Computed values

r²SCAN+SOC gives a Pt(Rh) center in Nb₆WRh (I4/mmm) (on 1 of 4 sublattice sites) an electronic DOS in a window of about ±0.4 eV centered on the Fermi energy of 0.744 states/eV per atom.